La3NiPd2Sn3 in P-62m
functional: r2SCAN meta-GGA
rms displacement at 298 K (Sn, c): 0.087 Å
rms displacement at 298 K (Sn, perpendicular to c): 0.083 Å

trigonal CaTiTeO₆ in P312
functional: r2SCAN meta-GGA
rms displacement at 298 K (O, c): 0.088 Å
rms displacement at 298 K (O, perpendicular to c): 0.084 Å